Computed values

## bare Ru(0001) versus amorphous Si3N4 with 4.3 NH2 and 4.3 NH per nm², initial uptake of bis(ethylcyclopentadienyl)ruthenium after the inhibitor 1,2,4-triazole (100 Pa; a full layer wherever it stays), precursor at 10 Pa
transition-state theory on optB88-vdW//r2SCAN+rVV10 (no better than guessing on published processes) results
remark: r2SCAN+rVV10 missed its lab check on sticking probabilities; first steps on ideal surfaces, not a film's selectivity; one patch of a glass that a learned potential made; the slab has a lower form; this approach missed its lab check on selectivity; uptake on Ru(0001) is rough; uptake on Si3N4 is rough
log10 of the Ru(0001)/Si₃N₄ uptake rate ratio at 150 °C: 15.1
log10 of the Ru(0001)/Si₃N₄ uptake rate ratio at 250 °C: 12.2
log10 of the Ru(0001)/Si₃N₄ uptake rate ratio at 350 °C: 16.4